First-principles data

clean Ir(111), surface Ir atom (bonded to 9 Ir, and to C of the adsorbate; level with the adsorbate-free surface's top heavy atom) beside intact adsorbed (1,3-cyclohexadiene)(methylcyclopentadienyl)iridium, θ = 0.98 nm⁻²
functional: r²SCAN+rVV10
remark: partly dissociated, with a bond stretched by over 18%
smallest bond length d(Ir–Ir): 2.69 Å
largest bonded Ir–Ir distance: 2.78 Å
substrate–adsorbate bond distance d(Ir–C): 2.10 Å